First-principles data

According to r2SCAN, CuBiS(010) in Pnma has a work function Φ of 4.5 eV.